DFT results

crystal, symmetry, theory, computed bandgap energy [eV]
TiNiPt2Al2, Amm2, HSE12, 0.00